{"formula": "CaGa2Te4", "sg": "R-3m", "xc": "HSE06+D3", "net magnetic moment μ [μB per atom]": 0.0}
{"formula": "GaAlSe3", "sg": "Cm", "xc": "r²SCAN+rVV10", "net magnetic moment μ [μB per atom]": 0.0}
{"formula": "NaBa2InTe3", "sg": "R3m", "xc": "r²SCAN+rVV10", "net magnetic moment μ [μB per atom]": 0.0}
{"formula": "C12H9BNF5", "sg": "P1", "xc": "r²SCAN+rVV10", "net magnetic moment μ [μB per atom]": 0.0}
{"formula": "CdSbP", "sg": "P4_1", "xc": "HSE06", "net magnetic moment μ [μB per atom]": 0.0}
{"formula": "sulvanite Cu3VS4", "sg": "P-43m", "xc": "r²SCANh", "net magnetic moment μ [μB per atom]": 0.0}
{"formula": "D019 WIr3", "sg": "P63/mmc", "xc": "r²SCAN", "net magnetic moment μ [μB per atom]": 0.0}
{"formula": "Al3B", "sg": "P-3m1", "xc": "r²SCAN", "net magnetic moment μ [μB per atom]": 0.0}
{"formula": "Nb7Bi", "sg": "Im-3m", "xc": "r²SCAN", "net magnetic moment μ [μB per atom]": 0.0}
{"formula": "HgIn4P5", "sg": "I-4", "xc": "r²SCAN+rVV10", "net magnetic moment μ [μB per atom]": 0.0}
{"formula": "ordered GeSe0.25S1.75", "sg": "C2/c", "xc": "optB86b-vdW", "net magnetic moment μ [μB per atom]": 0.0}
{"formula": "Cr3Mo8N12", "sg": "P-31m", "xc": "r²SCAN", "net magnetic moment μ [μB per atom]": 0.0}
{"formula": "lead molybdate", "sg": "I4_1/amd", "xc": "r²SCAN", "net magnetic moment μ [μB per atom]": 0.0}
{"formula": "RbCu3Se2", "sg": "R-3m", "xc": "r²SCAN+rVV10", "net magnetic moment μ [μB per atom]": 0.0}
{"formula": "Ho3NbO7", "sg": "P21/c", "xc": "PBEsol", "remark": "4f moments left out", "net magnetic moment μ [μB per atom]": 0.0}
{"formula": "CdGe3Te4", "sg": "R3m", "xc": "r²SCAN", "net magnetic moment μ [μB per atom]": 0.0}
{"formula": "YAB (YAB)", "sg": "R32", "xc": "r²SCAN+rVV10", "net magnetic moment μ [μB per atom]": 0.0}
{"formula": "Tl3Ir5Te10", "sg": "C2/m", "xc": "r²SCAN", "net magnetic moment μ [μB per atom]": 0.0}
{"formula": "Co3RuB4", "sg": "Pm", "xc": "r²SCAN", "net magnetic moment μ [μB per atom]": 0.0}
{"formula": "LiCa2Ga2N2H", "sg": "I4/mmm", "xc": "r²SCAN", "net magnetic moment μ [μB per atom]": 0.0}
{"formula": "Ni3Ga4", "sg": "Ia-3d", "xc": "r²SCAN", "net magnetic moment μ [μB per atom]": 0.0}
{"formula": "Ge(SeO4)2", "sg": "P-3", "xc": "r²SCAN+D4", "net magnetic moment μ [μB per atom]": 0.0}
{"formula": "ZrTi3N3", "sg": "C2/m", "xc": "r²SCAN", "net magnetic moment μ [μB per atom]": 0.0}
{"formula": "Li5Al4", "sg": "P-3m1", "xc": "r²SCAN", "net magnetic moment μ [μB per atom]": 0.0}